DFT results

We ran ωB97M-V//ωB97X-D3(BJ) on gaseous PF5 (name: phosphorus pentafluoride) and found that its F 2p component of the MO hosting the attached electron after geometry relaxation of the anion is 35 %, its P 3s component of the MO hosting the attached electron after geometry relaxation of the anion is 28 %, its P 3p component of the MO hosting the attached electron after geometry relaxation of the anion is 27 %, its fraction of the relaxed anion's excess-electron orbital outside the occupied free-atom shells is 8 % and its r$_{rms}$ of the extra electron's orbital in the relaxed anion is 1.6 Å.
We ran r²SCAN+rVV10 on hydroxylated monoclinic HfO$_{2}$(-111) with 2.3 × 10¹⁴ terminal and 2.3 × 10¹⁴ bridging OH cm⁻², after adsorbing 4.6 × 10¹⁴ HF cm⁻² (1.31 nm² cell) (remark: a rebuilt layer, which a real surface needn't reach; from a provisional projection) and found that its initial mean ICOHP of intact O–Hf backbonds, surface O later bonded to 1 added H is -4.67 eV and its bond-averaged ICOHP for intact back bonds from surface O with 1 added H to neighboring Hf, after modification is -3.14 eV.
When the gas-phase reaction P(vinyl)Cl2 → PCl2 + vinyl is calculated with PBE0-D3(BJ) (remark: not checked against measurements), the BDE at 298 K is 318.9 kJ mol⁻¹ and the reaction entropy at 298 K and 1 bar is 178 J/(mol K).
When the etch step (*Si)GeH2F + HCl(g) → *SiH + GeH2ClF(g) (HCl breaking the last Ge-Si back bond) on Si(111), with one H on each top Si atom (1.15 nm² cell) is calculated with transition-state theory on r²SCAN+rVV10 (remark: this method missed its lab check on barriers), the log₁₀ of the barrier-crossing rate (s⁻¹ per free site) from the gas phase at 25 °C and 1 Torr is -17.2, the log₁₀ of the barrier-crossing rate (s⁻¹ per free site) from the gas phase at 250 °C and 1 Torr is -8.9, the log₁₀ of the barrier-crossing rate (s⁻¹ per free site) from the gas phase at 600 °C and 1 Torr is -4.3, the log10 of the rate constant in s⁻¹ for reaction from the adsorbed state at 25 °C is -12.3, the log10 of the rate constant in s⁻¹ for reaction from the adsorbed state at 250 °C is -2.0 and the log10 of the rate constant in s⁻¹ for reaction from the adsorbed state at 600 °C is 3.4.
We ran HSE06 on r²SCAN geometries on a Ga atom (bonded to 5 O; 3.14 Å from the defect) at interstitial H (charge -1; as H on metal; nearest metals Zn at 1.6 Å, Zn at 1.7 Å, Ga at 3.1 Å, In at 3.3 Å and In at 3.3 Å) in amorphous InGaZnO_x (In/Ga/Zn molar ratio 3/1/2) (remark: such values missed their lab check; a learned potential made the glass; usually not the lowest form at this charge) and found that its nuclear quadrupole coupling constant C_Q of ⁷¹Ga is -23.7 MHz.
When the reaction O-[C5H13O2Si]* + Hf(MeCp)2Me(OMe) → O-Hf(MeCp)2(OMe)* + [C5H13O2Si]Me (Hf(MeCp)2Me(OMe) = methoxo(methyl)bis(methylcyclopentadienyl)hafnium) at a full inhibitor layer of trimethoxy(propyl)silane (bound by Si(nPr)(OMe)3 + H* → SiC5H13O2* + CH4O; 2.8 per nm²) on OH-terminated amorphous SiO$_{2}$ (4.1 OH nm⁻²) (1.45 nm² cell, gas at 10 Pa) is calculated with transition-state theory on ωB97M-V//r²SCAN+rVV10 (remark: not checked against measurements; from a constrained structure, not a true saddle; one patch of a glass that a learned potential made; the slab has a lower form; with estimated vibrations), the Arrhenius E$_{a}$ of the reaction from the adsorbed state at 250 °C is 3.69 eV, the log10 k$_{fwd}$ (k$_{fwd}$ in s⁻¹, adsorbed reactant) at 250 °C is -24.4 and the log10 of the probability of reaction per gas-surface collision at 250 °C is -36.3.
We ran LDA on r²SCAN+rVV10 geometries on a shorted GaN thin-film capacitor (wurtzite structure, (0001) orientation) with TiB$_{2}$(0001) electrodes terminated by titanium (8 cation planes thick, AlB2-type TiB2 strained to fit the film, abrupt single-domain model) (remark: the same calculation in HSE06 missed its lab check; the electrode is strained by up to 5.2%; carriers spilled into the film in r2SCAN+rVV10, so barriers and fields reflect a pinned band edge, not the interface; in GaN, electron barriers came out too high and hole barriers too low) and found that its E$_{C}$ − E$_{F}$ at the interface that the polarisation points away from is -0.11 eV, its Φ$_{n}$ (P pointing toward the interface) is 0.73 eV, its p-type SBH (polarization away from the interface) is 2.06 eV and its depth of the valence-band maximum below the electrode Fermi level (P toward the interface) is 1.23 eV.
When W in place of one Ru atom 2.2 Å below the Ru/Si-terminated CsCl-type RuSi(110) surface is calculated with BEEF-vdW on rescaled rev-vdW-DF2 geometries (remark: the same calculation in rev-vdW-DF2 missed its lab check on pure metals), the substitutional formation energy E$_{form}$ (W supplied by solid tungsten, Ru removed to solid ruthenium) is 2.12 eV and the E$_{seg}$ (vs. equivalent site 4.2 Å deep, negative when this site is preferred) is 0.32 eV.
We ran HSE06 on r²SCAN geometries on an O atom (neighbours Ga at 1.86 Å (which has 3 O), Zn at 2.01 Å (4 O), In at 2.22 Å (5 O); 3.04 Å from the defect) at an O vacancy (charge +1; the missing O was bonded to 2 In and 1 Ga; nearest metals Ga at 1.8 Å, In at 2.3 Å, In at 2.6 Å, Zn at 2.7 Å and Ga at 3.1 Å) in InGaZnO$_{4}$ in a low-density amorphous state at 4.75 g/cm³ (remark: not checked against measurements; a learned potential made the glass; this form is never the stable one in HSE06) and found that its contact hyperfine parameter for O-17 is -40.5 MHz, its smallest-magnitude principal component of the oxygen-17 hyperfine interaction is -27.2 MHz, its oxygen-17 principal hyperfine parameter A of intermediate magnitude is -27.8 MHz and its ¹⁷O HFC tensor principal value of greatest magnitude is -66.5 MHz.
We ran scalar-relativistic PBE0 on an isolated system of one neutral lithium atom and one neutral strontium atom (lowest electronic state found, relative to the separate atoms) (remark: not checked against measurements) and found that its V(r = 2.4 Å) is 0.931 eV, its V(r = 2.6 Å) is 0.551 eV, its V(r = 2.8 Å) is 0.138 eV and its V(r = 3 Å) is -0.119 eV.
When S substituting for Si at the metastable form of the coincidence interface of Si-terminated NiSi2(111) with O-terminated α-quartz SiO2(0001) (one solute atom per 0.88 nm², matched at 7:4 surface cells, rotated by 19.1°, SiO2 strained by 2.4% and 2.4%) is calculated with r2SCAN meta-GGA (remark: this method missed its lab check; an idealized interface, with no sites tried inside the SiO2; the partner has distorted; the clean interface may be only metastable; the two sides sheared, so it depends on the coverage; the fracture surfaces are metastable; the conductor would break within itself first; the bare oxygen-rich face may have a lower form), the Rice-Wang change in work of separation per solute atom, solute on the NiSi$_{2}$ fracture surface (negative if embrittling) is -1.79 eV and the change in interfacial work of separation ΔW$_{sep}$ per area, solute on the NiSi$_{2}$ side after fracture is -0.33 J/m^2.
When an isolated HCl molecule on a freestanding monolayer of hexagonal BN with a four-atom nanopore (one nitrogen atom and its three neighbors missing) whose 6 rim atoms are replaced by oxygen is calculated with transition-state theory on RPBE-D3(0) on r²SCAN+rVV10 geometries (remark: not checked against measurements; rough, by a factor of ten or more; no tunnelling), the log10(rate/s⁻¹) for single-pore barrier crossing from the gas (p = 1 bar, T = 25 °C) is -27.5 and the log10(rate/s⁻¹) for single-pore barrier crossing from the gas (p = 1 bar, T = 400 °C) is -9.4.
When the reaction Hf(NMe2)4 → C8H23HfN4* + H* (by C-H scission; Hf(NMe2)4 = tetrakis(dimethylamido)hafnium) at a full inhibitor layer of aniline (bound by aniline → C6H6N* + ½ H2; 2.6 per nm²), less one molecule per cell, on Mo(110) (clean surface) (1.54 nm² cell) is calculated with r²SCAN+rVV10, the q$_{Bader}$ of the reacting C atom at the transition state is 0.20 e and the q$_{Bader}$ of the reacting H atom at the transition state is -0.24 e.
We ran PBEsol ΔSCF on r²SCAN+rVV10 geometries on a surface Ni atom (bonded to 5 Si, and to Al of the adsorbate; 0.1 Å below the adsorbate-free surface's top heavy atom) beside reacted AlMe2Cl (split into CH3AlCl (on Ni and Si) and CH3 (on Si)) on NiSi(010) (clean surface, Pnma indexing, b = shortest axis) (coverage 0.89 per nm²) (remark: its lab check passed, but had no case like this; the thin slab distorts; the surface is metastable, as it has a lower form; other products may be lower) and found that its E$_{B}$(Ni 2p3/2) − E$_{B}$(substrate Ni 2p3/2) is -0.43 eV.
When the gas-phase ligand exchange Ti(N(CH3)2)3Cp + BH3 → TiH(N(CH3)2)2Cp + BH2N(CH3)2 is calculated with PBE0-D3(BJ)//ωB97X-D3(BJ) (remark: not checked against measurements), the reaction enthalpy ΔH$_{r}$ (298 K) is -96.7 kJ mol⁻¹.
When the reaction HfCp(NMe2)3 → C11H22HfN3* + H* (by C-H scission; HfCp(NMe2)3 = (cyclopentadienyl)tris(dimethylamido)hafnium) at a full inhibitor layer of diethyl sulfide (bound by Et2S → C4H9S* + ½ H2; 2.7 per nm²), less one molecule per cell, on Cu(111) (clean surface) (1.48 nm² cell, gas at 10 Pa) is calculated with transition-state theory on rev-vdW-DF2//r²SCAN+rVV10 (remark: not checked against measurements; an unconfirmed saddle; with estimated vibrations), the Arrhenius E$_{a}$ of the reaction from the adsorbed state at 250 °C is 0.69 eV, the log10 k$_{fwd}$ (k$_{fwd}$ in s⁻¹, adsorbed reactant) at 250 °C is 6.0, the log10 of the rate constant of the reverse reaction in s⁻¹ at 250 °C is 11.9 and the log10 of the probability of reaction per gas-surface collision at 250 °C is -6.5.